Computed values

Task: estimate the r2SCAN meta-GGA result for NaNi2S3 (P-3m1).
Answer: ΔEf -0.67 eV per atom

Task: estimate the r2SCAN meta-GGA result for the lanthanum silver tin oxide LaAgSn2O6 (Pmn2_1).
Answer: ΔEf -2.04 eV per atom

Task: estimate the DFT (PBEsol) result for PtCd4 intermetallic (Im-3m).
Answer: ΔEf -0.18 eV per atom

Task: estimate the r2SCAN+rVV10 result for BaSrSiSe4 (P2_1).
Answer: ΔEf -1.68 eV per atom

Task: estimate the r2SCAN meta-GGA result for the scandium fluoride ScF3 (P4/mbm).
Answer: ΔEf -4.26 eV per atom
Experimentally, ScF3 (Pm-3m) has a formation enthalpy of -396 kcal/mol (298 K).

Q: What does r2SCAN meta-GGA give for the rubidium tantalum copper phosphide Rb5TaCu2P4 (Pc)?
A: The ΔEf is -0.48 eV per atom.

Q: What does r2SCAN+rVV10 give for the strontium platinum germanide SrPt2Ge2 (P4/nmm)?
A: The ΔEf is -0.84 eV per atom.

Task: estimate the HSE06+D3 result for Sn2SeS (Pmc21).
Answer: ΔEf -0.52 eV per atom

Task: estimate the r2SCAN meta-GGA result for the titanium copper hydride Ti2CuH3 (P4/nmm).
Answer: ΔEf -0.42 eV per atom

Q: What does r2SCAN meta-GGA give for LiAg3 intermetallic (I4/mmm)?
A: The ΔEf is -0.12 eV per atom.

Task: estimate the r2SCAN+U result for the lithium molybdenum fluoride Li2MoF5 (C2/m).
Answer: ΔEf -2.95 eV per atom

Task: estimate the r2SCAN+rVV10 result for NaLiZnBr4 (Pna21).
Answer: ΔEf -1.41 eV per atom

Q: What does r2SCAN meta-GGA give for rutile HfO2?
A: The ΔEf is -3.76 eV per atom.
In experiments on HfO2 (phase not stated), the formation enthalpy is -1113.5 kJ/mol (298 K).

Task: estimate the DFT (PBEsol) result for the thorium tin selenide ThSnSe (I4/mmm).
Answer: ΔEf -1.26 eV per atom

Task: estimate the r2SCAN meta-GGA result for the lutetium indium fluoride LuInF6 (R-3).
Answer: ΔEf -3.56 eV per atom

Task: estimate the r2SCAN+rVV10 result for Cd(NO3)Cl (Pnma).
Answer: ΔEf -0.77 eV per atom

Q: What does r2SCAN meta-GGA give for CsTaO2F2 (P-62m)?
A: The ΔEf is -3.27 eV per atom.

Task: estimate the HSE06 hybrid DFT result for the rubidium beryllium antimonide RbBeSb (C2/m).
Answer: ΔEf -0.30 eV per atom

Task: estimate the r2SCAN meta-GGA result for Li2In intermetallic (Cmcm).
Answer: ΔEf -0.36 eV per atom

Task: estimate the r2SCAN+rVV10 result for K3Sn2GeSb3 (P3m1).
Answer: ΔEf -0.39 eV per atom

Task: estimate the r2SCAN+rVV10 result for the rubidium niobium tungsten oxide RbNbWO6 (Imma).
Answer: ΔEf -2.63 eV per atom

Q: What does HSE06+D3 give for NH4SnF3 (Cm)?
A: The ΔEf is -1.40 eV per atom.

Task: estimate the r2SCAN+rVV10 result for YCuS2 (P3m1).
Answer: ΔEf -1.61 eV per atom

Q: What does r2SCAN meta-GGA give for LuCu4Ag (F-43m)?
A: The ΔEf is -0.23 eV per atom.

Q: What does r2SCAN meta-GGA give for SrPtGe3 (I4mm)?
A: The ΔEf is -0.66 eV per atom.

Q: What does r2SCAN+rVV10 give for the palladium gallium silicide Pd4GaSi3 (R3)?
A: The ΔEf is -0.42 eV per atom.

Q: What does r2SCAN meta-GGA give for Sc4AsS3 (I4/mmm)?
A: The ΔEf is -2.00 eV per atom.

Task: estimate the r2SCAN meta-GGA result for the lanthanum actinium neptunium oxide La2AcNpO8 (C2/c).
Answer: ΔEf -3.44 eV per atom

Q: What does r2SCAN meta-GGA give for the yttrium indium sulfide YInS2 (R-3m)?
A: The ΔEf is -1.62 eV per atom.

Task: estimate the HSE06 hybrid DFT result for the potassium gold oxide KAuO2 (Cmcm).
Answer: ΔEf -0.74 eV per atom

Task: estimate the DFT (PBEsol) result for Lu2SnC MAX phase.
Answer: ΔEf -0.64 eV per atom

Task: estimate the r2SCAN meta-GGA result for post-perovskite CaTiO3 (Cmcm) (non-spin-polarized).
Answer: ΔEf -3.38 eV per atom
In the lab, CaTiO3 (Pnma) shows a formation enthalpy of -1660.6 kJ/mol, or -3.4422 eV/atom (298 K).